InCaF₆ (Fm3̄m) / HSE / theoretical VBM–CBM gap 0.00 eV
V₂HfC₂ (R3̄m) / r²SCAN / ρ_calc 8.728 g cm⁻³ / average nearest-neighbor distance 2.085 Å / a 3.050 Å / lattice parameter c 21.56 Å / mean bond length between the Hf site and its 6 nearest neighbours 2.285 Å
In₄PAsSb₂ (R3m) / GGA-PBEsol / softest optical mode frequency at q = 0 (negative if unstable) 27.96 cm⁻¹
Hg₄SSeTe₂ (Amm2) / DFT-LDA / E_f -0.15 eV/atom